Computed values

| crystal | space group | system | theory | result |
|---|---|---|---|---|
| CdZnS2 | P3m1 | (11-20) surface, 3.9 Å film | PBEsol+D3(BJ) | calculated smallest direct gap 2.957 eV |
| TiVSi4 | Amm2 | (010) surface, 5.2 Å film | SevenNet-0 (machine-learned potential) | surface energy 1.74 J/m² |
| AlAs | - | (10-10) film, about 14 Å thick, with Sb for the outermost As | PBE | electron affinity 3.58 eV |
| In2Ga3AlAs6 | Cm | - | r2SCAN | mean distance from As to its 4 nearest neighbours 2.520 Å |